First-principles data

At the PET-OMAD-S (machine-learned potential) level, Hg_As⁰ in ordered HgSn0.5Ge0.5As2 (space group I-4, tetragonal) (32-atom cell, from the pure elements) shows a defect formation energy of 0.79 eV.
At the GGA-PBEsol level, V_O⁰ (next to 1 Ta and 1 Ti) in MgTiTa2O8 (space group C2, monoclinic) (24-atom cell, from the pure elements) shows a defect formation energy of 5.23 eV.
According to PET-OMat-S (machine-learned potential), a neutral Ag-on-Cd antisite in KAgCdS2 (space group P2/c) (30-atom cell, from the pure elements) has a defect formation energy of 1.39 eV.
According to r²SCAN, Sr_i⁰ in Sr2SnGe2 (space group P4/mbm, tetragonal) (30-atom cell, from the pure elements) (remark: doubtful: the cell's symmetry or starting geometry may have kept it from a lower structure) has a defect formation energy of 2.14 eV.
At the r²SCAN level, V_Sn⁰ in ordered Sn0.125Ge0.875 (space group P-4m2, tetragonal) (32-atom cell, Ge-rich) shows a defect formation energy of 2.76 eV.
At the r²SCAN level, Pd_Ag⁰ in Pd6AuAg (space group P4/mmm, tetragonal) (32-atom cell, from the pure elements) shows a defect formation energy of 0.21 eV.
At the r²SCAN+D3(BJ) level, a neutral Ba interstitial in BaSrPt8B2 (space group P6/mmm) (36-atom cell, from the pure elements) (remark: doubtful: it includes the strain energy of another functional's geometry) shows a defect formation energy of 3.64 eV.
According to r²SCAN+D3(BJ), Cd_i⁰ in MgCd5S6 (space group R3, rhombohedral) (24-atom cell, from the pure elements) has a defect formation energy of 2.44 eV.